Simulation summary

DFT (PBEsol) gives B2Ir in Pmmn, #59 a bulk modulus of 295 GPa. DFT-LDA gives AuAlSe2 in P42/m (remark: without LO-TO splitting) a highest zone-center phonon of 425 cm-1. DFT (PBEsol) predicts that H3Li3N2 in Pm, #6 has a theoretical smallest direct gap of 2.052 eV. DSH predicts that ordered In0.5Al0.5N in R-3m, #166 (under biaxial strain of +1.2% in the (0001) plane) has a theoretical smallest direct gap of 3.348 eV. In the lab, In0.5Al0.5N (alloy, wurtzite, P63mc) shows an optical gap of 2.56 eV (film, sputtered on sapphire, degenerate n-type 10^20-10^21 cm-3, Burstein-Moss shifted). AM05 gives Ir2NiCuAl4 in Cmmm a density of states within about 0.2 eV of the Fermi level of 0.293 states/eV per atom. r2SCAN meta-GGA gives wurtzite ZnS in P63mc a mean electronic relative permittivity of 5.388, a long-wavelength refractive index (mean over directions) of 2.321 and a birefringence (extraordinary less ordinary index) of 0.024. In the lab, ZnS (phase not stated) shows a refractive index of 2.356 (298 K). In the lab, ZnS (wurtzite, P63mc) shows a size of the birefringence of 0.004 (single crystal, at 1400 nm). In the lab, ZnS (zincblende, F-43m) shows an electronic permittivity of 5.35. PBEsol+U+SOC gives H6LuRh in R-3m, #166 a hole mass (harmonic mean over directions) of 0.191 m_e. DFT (PBEsol) gives STeW in F-43m, #216 (lattice fixed to that of SnSTe) (remark: without LO-TO splitting) a highest zone-center phonon of 401 cm-1.